wolframite-type scandium tantalate(110) surface (space group P2/c), 3.7-Å-thick slab by HSE03 (remark: doubtful: it includes the strain energy of another functional's geometry) -> surface energy γ 1.13 J m⁻²
manganese monoboride(001) surface (space group Cmcm), 8.8-Å-thick slab by LDA (remark: doubtful: it includes the strain energy of another functional's geometry) -> surface energy γ 3.75 J m⁻²
ZnHgTe₂(110) surface (space group I4̄2d), 13.4-Å-thick slab by LDA (remark: doubtful: it includes the strain energy of another functional's geometry) -> surface energy γ 0.33 J m⁻²
Ir₂Mg₄GeSi(112̄0) surface (space group P6̄m2), 8.4-Å-thick slab by PET-OMat-S (machine-learned potential) -> surface energy γ 1.17 J m⁻²
La₂OS₂(010) surface (space group Cmc2₁), 22.9-Å-thick slab by PBEsol -> surface energy γ 0.85 J m⁻²
Al₂CuNi(110) surface (space group P4/mmm), 8.2-Å-thick slab by SevenNet-0 (machine-learned potential) -> surface energy γ 0.97 J m⁻²
TiHf₂SiC₄(112̄0) surface (space group P3m1), 8.5-Å-thick slab by HISS (remark: doubtful: it includes the strain energy of another functional's geometry) -> surface energy γ 1.69 J m⁻²
Cu₇Ag₂(110) surface (space group I4/mmm), 3.9-Å-thick slab by r2SCAN -> surface energy γ 1.46 J m⁻²
In₂Mg(001) surface (space group C2/c), 13.7-Å-thick slab by r2SCAN -> surface energy γ 0.61 J m⁻²
LaAuZn2 (space group Cmcm), (001) surface, 6.8 Å film by PBEsol -> surface energy γ 1.12 J m⁻²
CuGeNO(010) surface (space group Pmc2₁), 20.2-Å-thick slab by SOGGA (remark: doubtful: it includes the strain energy of another functional's geometry) -> surface energy γ 1.45 J m⁻²
Ag₅ScY₄(101) surface (space group P4/mmm), 10.3-Å-thick slab by r2SCAN+rVV10 -> surface energy γ 1.55 J m⁻²
Au₄LaBa(112̄0) surface (space group P6/mmm), 7.1-Å-thick slab by HSE06 (remark: doubtful: it includes the strain energy of another functional's geometry) -> surface energy γ 0.79 J m⁻²
AgPt₂Mo(110) surface (space group P4/mmm), 5.9-Å-thick slab by PBEsol -> surface energy γ 2.37 J m⁻²
CoMn₂Cr(110) surface (space group P4/mmm), 8.1-Å-thick slab by LDA (remark: doubtful: it includes the strain energy of another functional's geometry) -> surface energy γ 3.10 J m⁻²
HfS2 (space group Fd-3m), (001) surface, 7.7 Å film by PBEsol -> surface energy γ 0.62 J m⁻²
Pd₃Pt₃Mo(0001) surface (space group P6₃/m), 9.0-Å-thick slab by PET-OMAD-S (machine-learned potential) -> surface energy γ 1.85 J m⁻²
IrPTe(100) surface (space group Pmn2₁), 9.6-Å-thick slab by WC (remark: doubtful: it includes the strain energy of another functional's geometry) -> surface energy γ 1.57 J m⁻²
CoRuTi₂Si₂(100) surface (space group Pmn2₁), 5.7-Å-thick slab by PET-OMat-S (machine-learned potential) -> surface energy γ 2.30 J m⁻²
Sc2CoAl4Ge2 (space group I4/mmm), (100) surface, 8.0 Å film by HSE06 (remark: doubtful: it includes the strain energy of another functional's geometry) -> surface energy γ 1.56 J m⁻²
YTaIr2Sb2 (space group Pmn21), (110) surface, 12.0 Å film by PET-OMAD-S+D3(BJ) (machine-learned potential) -> surface energy γ 2.35 J m⁻²
GaGeSb(112̄0) surface (space group R3̄m), 8.4-Å-thick slab by SevenNet-l3i5 (machine-learned potential) -> surface energy γ 0.51 J m⁻²
Mg₅Sb(100) surface (space group Cmmm), 4.4-Å-thick slab by r2SCAN -> surface energy γ 0.68 J m⁻²
V4SnC2Se (space group P-6m2), (11-20) surface, 6.2 Å film by PBEsol -> surface energy γ 2.16 J m⁻²